When the gas-phase EI fragmentation pathway IrCl(CO) + e⁻ → Ir(CO) + Cl⁺ + 2e⁻ is calculated with r2SCAN-D4//ωB97X-D3(BJ) (remark: not checked against measurements), the thermochemical threshold energy at 0 K is 16.55 eV. When the H-loss channel forming GeCl⁻ in DEA to gaseous GeHCl is calculated with CCSD(T)//ωB97X-D3(BJ) (remark: not checked against measurements), the thermochemical threshold energy at 0 K is 1.50 eV. When the gas-phase dissociative electron attachment e⁻ + SiHMeCl2 → SiHMeCl + Cl⁻ is calculated with CCSD(T)//ωB97X-D3(BJ) (remark: not checked against measurements), the thermochemical threshold energy at 0 K is 1.31 eV. We ran ωB97M-V//ωB97X-D3(BJ) on gas-phase dissociative attachment (e + Fe(CO)3(NH3) → NH3 + Fe(CO)3⁻) (remark: not checked against measurements; a ground state's spin is unsure) and found that its thermochemical threshold energy at 0 K is -0.15 eV.